compound  symmetry  system  method  remark  ¹⁷O isotropic hyperfine coupling constant [MHz]  anisotropic part b of the ¹⁷O hyperfine interaction (A∥ = a_iso + 2b) [MHz]  ¹⁷O quadrupole coupling constant [MHz]  electric field gradient asymmetry parameter  net unpaired spin inside the atomic Voronoi polyhedron [electrons]  integrated s spin density inside the atomic PAW sphere [electrons]
monoclinic HfO2  P21/c  Ba on Hf's site next to Ti on Hf's site, charge -1, spin 1/2, about C1 symmetry, nucleus: O with 3 Hf at 2.05 to 2.11 Å, 2.59 Å from the atom with the most spin  HSE06  this charge is never the stable one  -8.54  -4.93  -0.72  0.66  0.027  0.001